First-principles data

Within WC, the (0001) surface of rhombohedral AuCu3O2 in R-3m (5.8 Å thick film) (remark: doubtful: it includes the strain energy of another functional's geometry) is found to have a surface energy γ of 0.67 J m⁻².

Within rev-vdW-DF2, Ga(Si) in hexagonal BaAlSi in P-6m2 (12.5% Ga doping) is found to have a density of states within about 0.4 eV of the Fermi energy of 0.532 states/eV per atom.

ZrTa2Si9C12 in P31m was studied in WC, where its density of states within about 0.4 eV of the Fermi energy equals 0.233 states/eV per atom.

Within DFT-LDA, Ga(Al) (next to 3 Al and 8 Cu) in η2-AlCu (6.67% Ga doping) is found to have a density of states within about 0.4 eV of the Fermi energy of 0.204 states/eV per atom.